Calculated properties

[r2SCAN+rVV10] P42/nmc tetragonal Hf0.5Zr0.5O2 containing 6.25% silicon on the metal sites, epitaxial constraint: polar phase (001), biaxial strain -3%, orientation of lowest energy for this phase, 1 SQS, Hf15Zr15Si2O64 (remark: this method missed its lab check; the tetragonal cell is distorted, and is tetragonal only on average): relative energy with respect to the ferroelectric Pca2_1 film = -51.7 meV per formula unit
[HSE06 on r2SCAN geometries] Si(111) with one Si-H bond per outermost atom, of which 2.6 per nm² are converted to Si-Cl, recoil ejection of SiCl from the surface, whole SiCl group kicked along the outward surface normal, 3 Si–Si bonds to the surface, group's Si atom 2.08 Å below the topmost atom, 1.15 nm² cell, 0 K (remark: the same calculation in r2SCAN missed its lab check on differences between elements' cohesive energies): E_removal (neutral SiCl to infinite separation, unrelaxed) = 6.41 eV
[DD-RSH-CAM] GaSb, H interstitial (H_i) (remark: this method missed its lab check): highest stable defect charge state = 1 e, lowest stable charge state = -1 e
[RPBE ΔSCF on r2SCAN+rVV10 geometries] bare NiAl (110) substrate, surface Al atom (bonded to 6 Ni and 3 Al, and to O of the adsorbate; 0.1 Å above the adsorbate-free surface's top heavy atom; one of 3 alike) beside reacted O3 (split into 3 × O (on Al and Ni)), adsorbed at a surface density of 1.08 × 10¹⁴ per cm² (remark: its lab check passed, but had no case like this; its calibration, in a metal, may not carry over; other products may be lower): Al 2p3/2 binding energy (referenced to the Fermi level, calibrated to one measured line) = 72.75 eV
[r²SCAN] Mn at the Cu(111)/TaN(0001) coincidence interface with Ta-terminated WC-type TaN, 1 solute per 0.66 nm², 4:3 surface unit cell match, twist angle 30°, TaN strain -0.6% and -0.6% (remark: not checked against measurements; an idealized interface, with no sites tried inside the TaN; the host has moments that may be an artifact; the conductor would break within itself first): solute segregation energy to the free Cu fracture surface relative to a substitutional site in bulk Cu (negative if bound) = -0.13 eV
[LC-ωPBE-D3(BJ)/SMD//B3LYP-D4 with no outer waters] the aqueous equilibrium [Ni(H2O)6]²⁺ + C2H8N2 ⇌ [Ni(C2H8N2)(H2O)4]²⁺ + 2 H2O, ligand, in any protonation state: ethylenediamine (remark: the same calculation in ωB97M-V/SMD missed its lab check; the method's mean absolute error on like measurements is 8.8 log units): log₁₀ K_bind (25 °C) = 16.8
[LAK + Landauer transport] the bcc Nb(110) / fcc Ir(111) junction, listed from the bottom up, matched at 5:6 surface cells, strained by up to 0.6%, each crystal's close-packed rows turned from the last one's by 19° (remark: the same calculation in r2SCAN missed its lab check; an idealized interface): specific resistance = 0.837 fΩ m², mean electron reflectivity seen from the lower Nb = 60.3 %, mean electron reflection probability for incidence from the upper Ir = 61.0 %, ballistic Landauer conductance per unit area = 0.7246 ×10¹⁵ S/m²
[r2SCAN with spin–orbit coupling] LaMg2Ni in Cmcm, r2SCAN structure, axes a < c < b: ⟨vF⟩ = 3.99 ×10⁵ m/s
[r²SCAN] HfZrO4 in Pc, C on O's site next to interstitial H, polar orthorhombic phase, Hf and Zr in alternate (001) planes, charge -1, at a 4-fold site of O, C1 symmetry, atom: the defect's H, with 1 C, 1 Hf and 2 Zr as neighbours: highest local vibrational mode (LVM) frequency with only this atom allowed to move = 2859 cm⁻¹, middle principal Einstein frequency of the atom with the rest of the lattice held fixed = 1008 cm⁻¹, ν̃_E (softest axis, all other atoms fixed) = 726 cm⁻¹
[r2SCAN + defect scattering theory] ZrAl in Cmcm, #63, Al antisite on the Zr site (AlZr) (remark: not checked against measurements): Δρ0,avg/c in the dilute limit = 37.0 μΩ cm per at.%, residual resistivity increase per at.% of defects along [100], dilute limit = 17.6 μΩ cm per at.%, b-axis residual resistivity per atomic percent in the dilute limit = 50.5 μΩ cm per at.%, Δρ0,c per at.% in the dilute limit = 42.8 μΩ cm per at.%
[ωB97M-V//ωB97X-D3(BJ)] gas-phase dissociation Te(OH)(OMe)⁺ → Te(OH)⁺ + OCH3 (remark: not checked against measurements): dissociation energy D_0 = 2.76 eV
[r2SCAN+rVV10] amorphous SiO2 with 4.1 × 10¹⁴ Si-CH3 groups/cm², etch step (*O)3Si(CH3) + H2O(g) → (*O)3Si(OH) + CH4(g) (H2O replacing CH3), at the silicon atom originally bound to oxygen at 1.62, 1.64 and 1.67 Å and to carbon at 1.85 Å, with the 1.85 Å bond being cleaved, 1.45 nm² slab model (remark: not checked against measurements; one patch of a glass that a learned potential made; one site of one small amorphous model): binding energy of the reactant to the surface (negative if bound) = -0.38 eV
[PBE0-D3(BJ)//ωB97X-D3(BJ)] the gas-phase dissociative electron attachment e⁻ + Ta(GeH3)Cl4 → Ta(GeH3)Cl3 + Cl⁻ (remark: not checked against measurements): minimum energy thermochemically required for the reaction at 0 K = 0.35 eV
[r2SCAN + Boltzmann transport with electron-phonon scattering] γ-TiH in P42/mmc, #131 (remark: this method missed its lab check on Hall coefficients for a constant mean free path; the lattice has imaginary phonons at 295 K in one or more functionals; so anisotropic that a polycrystal's value can lie far from the mean; may not be converged): ordinary Hall coefficient R0 at 295 K in a weak field parallel to a (negative for electron-like carriers) = 1.18 ×10⁻¹⁰ m³/C, low-field ordinary Hall coefficient RH at 295 K for B ∥ c = 1.84 ×10⁻¹⁰ m³/C, low-field ordinary Hall constant at 295 K, averaged over field directions (positive if hole-like) = 1.40 ×10⁻¹⁰ m³/C, phonon-limited Hall mobility at 295 K from direction-averaged transport coefficients = 4.5 cm² V⁻¹ s⁻¹
[HISS] interstitial O in amorphous In-Ga oxide (In:Ga = 1:1), at a site where it rests at charge 0 as a peroxide ion, with O bonded to Ga at 1.91 Å, In at 2.34 Å, and O bonded to In at 2.13 Å, In at 2.28 Å, Fermi level at the conduction band minimum, against ½O2 (remark: a learned potential made the glass; not checked against measurements, and a related check on crystals missed; a single hole may be bound too weakly; one site in one model; includes a lasting rearrangement of the glass): defect formation energy E^f[X^q] for q = -1 = -0.31 eV
[r2SCAN+rVV10] free-standing (110)-cut slab of CaF₂-type CeO2 (Fm-3m) containing 8 cation planes, adsorbate-free (remark: not checked against measurements): average bond length of 3-fold coordinated surface O = 2.31 Å, average q_Bader of surface O bound to 3 cations = -1.16 e